La2Ir4AgGe3 (P-4m2) by r²SCAN → bulk modulus 155 GPa